Calculated properties

compound  symmetry  case  functional  result
W2Mo  I4/mmm  (001) surface, 14.2 Å film  BLYP  electronic density of states near the Fermi level (within about 0.2 eV) 0.820 states/eV per atom
orthorhombic Ta₂Mo₃  Fmmm  -  DFT (PBE)  electronic density of states near the Fermi level (within about 0.2 eV) 0.578 states/eV per atom; polycrystalline shear modulus in the Voigt-Reuss-Hill approximation 92.89 GPa; VRH-averaged elastic modulus E 245.8 GPa